Simulation summary

| Formula | Theory | Binding energy [meV/Å²] | Spacing [Å] | Interface dipole [eV] |
|---|---|---|---|---|
| monolayer BiOCl stacked on monolayer SnSb2Te4 | r²SCAN+rVV10 | 12.3 | 3.50 | -0.0220 |
| monolayer ZrS3 stacked on monolayer PtTeSe | r²SCAN+rVV10 | 16.0 | 3.34 | -0.108 |
| monolayer MoTe2 stacked on monolayer PtS2 | r²SCAN+rVV10 | 16.1 | 3.59 | -0.195 |
| Mo0.5W0.5S2 on WS2 | r²SCAN+rVV10 | 17.9 | 3.41 | -0.00825 |
| phosphorene on PtS2 | r²SCAN+rVV10 | 17.6 | 3.35 | -0.0998 |
| monolayer ScOBr stacked on monolayer antimonene | r²SCAN+rVV10 | 9.14 | 3.77 | -0.0767 |
| monolayer HfSe3 stacked on monolayer GaS | r²SCAN+rVV10 | 14.5 | 3.53 | -0.00655 |
| monolayer WSTe stacked on monolayer MoxW1−xTe2 (x = 0.75) | r²SCAN+rVV10 | 17.7 | 3.94 | -0.0665 |